Simulation summary

According to DFT-r2SCAN, Cr<sub>3</sub>N<sub>2</sub> (R-3c) has a plasma frequency ω<sub>p</sub> of 2.12 eV, a root-mean-square Fermi velocity of 2.25 ×10⁵ m/s, a ρλ of 26.4 ×10⁻¹⁶ Ω m², an ω<sub>p</sub>,min of 2.00 eV, a largest principal plasma frequency of 2.19 eV and a product of resistivity and electron mean free path along the most favourable axis of 24.7 ×10⁻¹⁶ Ω m².

According to DFT-r2SCAN, Pd<sub>5</sub>Bi<sub>2</sub>Sb<sub>2</sub> (C2/m) has a Fermi-level density of states g(E<sub>F</sub>) in the presence of SOC of 0.40 per eV per atom.

According to DFT-r2SCAN, the 99Ru Mössbauer spectrum of RuRh3Pt4 (C2/m) has a ruthenium isomer shift referenced to metallic ruthenium of -0.24 mm/s, a Ru quadrupole coupling constant of -0.04 mm/s, a Ru-site V<sub>zz</sub> of -0.54 ×10²¹ V/m² and an asymmetry parameter η of the Ru EFG tensor of 0.31.

At the r²SCAN shifted to the HSE06 gap level, lead hydroxyiodide (Pnma) shows a static refractive index n(0) of 2.30, a high-frequency relative permittivity of 5.30, a real refractive index (589 nm) of 2.43, an optical birefringence (λ → ∞) of 0.097, a 589 nm birefringence of 0.125 and an Abbe value of 13.

At the DFT-r2SCAN level, AgZn<sub>4</sub>Ga<sub>4</sub> (I4/mmm) shows an optical dielectric constant (real part, 633 nm) of -40 and an optical dielectric constant (imaginary part, 633 nm) of 24.

According to r²SCAN+U, CaCrF<sub>5</sub> (P2<sub>1</sub>2<sub>1</sub>2<sub>1</sub>) has an E<sub>f</sub> of -3.54 eV atom⁻¹.

According to r²SCAN+U, NaCr<sub>2</sub>Cl<sub>6</sub> (C2/m) has a calculated direct gap E<sub>g</sub>^dir of 0.18 eV.

At the DFT-r2SCAN level, Ta<sub>2</sub>MoCr (P4/mmm) shows a volume of 15.8 Å^3/atom.

According to r²SCAN+rVV10, C<sub>7</sub>H<sub>4</sub>Cl<sub>4</sub>FGaO (P2<sub>1</sub>/m) has a conduction-band effective mass of 3.90 m₀.

According to r²SCAN+U, K<sub>2</sub>U(BO<sub>3</sub>)<sub>2</sub> (R-3m) has an effective density of states in the valence band at 300 K of 3.4e+20 cm^-3, a separation of the two highest valence bands in the VBM spin channel of 0.30 eV and a splitting between the highest spin-up and highest spin-down valence states of 1.98 eV.

At the r²SCAN + SOC level, Ba2SrCaO4 (P2/m) shows a spin-orbit-induced spin splitting in the valence band of 0.00 meV, a coefficient α of the SOC-induced valence-band spin splitting of 0.00 eV Å, a conduction-electron spin splitting of 0.00 meV and a linear spin-splitting coefficient of the conduction band of 0.00 eV Å.

At the DFT-r2SCAN level, zinc cadmium selenocyanate (I-4) shows a m<sub>e</sub>* (∥ ab) of 1.6 m₀ and a m<sub>e</sub>*[001] of 1.4 m₀.